r2SCAN gives the (100) Y3CuO surface (space group Cmcm) (d_slab = 7.1 Å) a surface formation energy of 1.2 J m-2.
HSE06 predicts that a 2D slab of MoVSe2Te2 (space group Pm) (1-layer) has a magnetization M of 0.2 μB/atom.
PBEsol predicts that Nb substituting for Ti in Tl3TiOF5 (space group P1) (1 in 4) has a net magnetic moment of the simulation cell (spin only) of 0.917 μ_B.
r2SCAN predicts that the (110) surface of VMo (space group Pm-3m) (10.7 Å film) has a surface formation energy of 2.9 J m-2.
HSE06 predicts that the (11-20) surface of InGa3N2As2 (space group R3m) (5.4 Å film) has a theoretical lowest direct bandgap of 1.367 eV.
r2SCAN gives Zn2AlNO2 (space group Cmc21) a ΔH_f of -1.7 eV atom⁻¹.
HSE06 predicts that the (11-20) ZnSe surface (space group R3m) (d_slab = 10.0 Å) has a theoretical E_gap of 2.9 eV. Experimentally, bulk ZnSe (phase not stated) has a band gap of 2.8 eV (77 K).
HSE12 predicts that the (010) surface of CrIr5 (space group Cmmm) (11.4 Å film) has a theoretical E_gap of 0.0 eV.